Calculated properties

| Formula | Space group | Method | Unscreened Drude plasma frequency ħω_p [eV] | Plasmonic quality factor −ε<sub>1</sub>/ε<sub>2</sub> at 633 nm | Solar absorptance α<sub>s</sub> (opaque) [%] | Visible light transmittance of a 10 nm film [%] | Absorptive part ε<sub>2</sub> of the interband dielectric function averaged from 800 to 2500 nm |
|---|---|---|---|---|---|---|---|
| B1 Cu3 Pd3 | No. 227 | r²SCAN | 3.81 | 0.15 | 35 | 22 | 51 |